formula; symmetry; case; method; result
In2IrO6(001) surface; Pnnm; film thickness 8.7 Å; TASK; electron work function 4.72 eV
BaCu4As2; R-3m; neutral As vacancy, 28-atom cell, from the pure elements; GGA-PBEsol; energy of formation 1.88 eV